Simulation summary

compound  symmetry  method  energy relative to the R3m phase [meV atom⁻¹]
3C-silicon carbide  F-43m  PBEsol  0.92